Calculated properties

r²SCAN with spin-orbit coupling, by independent particles and with the shift to HSE06's gap run on Cs2Ag3I7 (Pm), gap: HSE06, wavelength: 589, thickness: 500 (remark: rough) finished: optical absorption coefficient at 589 nm including spin-orbit coupling = 19.30 per μm